Simulation summary

Q: What does PBEsol give for Si on the Be site (SiBe) in wurtzite BeO (P6$_3$mc) (charge +2) (remark: the force constants are rough)?
A: The Si–O bond-stretching stiffness for each of the 3 O atoms closest to Si is 23.1 eV/Å² and the spring constant along the line from silicon to the 4th closest oxygen atom is 21.3 eV/Å².